Calculated properties

BaGe2Te4 [I4/m, No. 87] was studied in r2SCAN+rVV10, where its formation energy from the elements equals -0.56 eV/atom.
Within r2SCAN+rVV10, HfSe2IBr [P-1, No. 2] is found to have a formation energy from the elements of -1.10 eV/atom.
Hf3NbMn4 [Pmmm, No. 47] was studied in DFT-r2SCAN, where its formation energy from the elements equals 0.01 eV/atom.
Within DFT-r2SCAN, La10ZnSi5 [Fmm2, No. 42] is found to have a formation energy from the elements of -0.60 eV/atom.
Within DFT-r2SCAN, Nb8Fe [Fmmm, No. 69] is found to have a formation energy from the elements of 0.05 eV/atom.
KNbOI4 [C2, No. 5] was studied in r2SCAN+rVV10, where its formation energy from the elements equals -1.34 eV/atom.
Within DFT-r2SCAN, TbBe3P3 [R-3, No. 148] is found to have a formation energy from the elements of -0.78 eV/atom.
K2NbBr6 [P2_1/c, No. 14] was studied in r2SCAN+rVV10, where its formation energy from the elements equals -1.50 eV/atom.